[SCAN] Ga4TeSeS2, sheet (remark: doubtful): ionization energy = 5.83 eV
[LDA] γ-GaSe (R3m), sheet, 3 layers (remark: doubtful): ionization energy = 5.48 eV; vs observed: GaSe (phase not stated): ionisation energy = 5.4 eV
[PBE] rhombohedral La2CrAlO6 (R-3, #148): largest spin moment on one atom = 2.322 μB
[PBEsol] rhodplumsite (Rh3Pb2S2), point defect Cl_{S}, 1 out of 8: density of states within about 0.4 eV of the Fermi level = 0.510 states/eV per atom
[PBEsol] ZnTe (P63mc): lattice constant a = 4.288 Å, lattice constant c = 21.06 Å
[TPSS] rock-salt barium monoselenide, (001) facet, film 9.9 angstroms in thickness (remark: doubtful: it includes the strain energy of another functional's geometry): surface energy = 0.26 J/m2
[HSE06] orthorhombic GeAsSe (Pnna, #52), isolated sheet, 2-layer slab: electron affinity = 3.70 eV
[PBEsol] trigonal lutetium(III) fluoride (P-3m1, #164): volume = 13.2 Å³/atom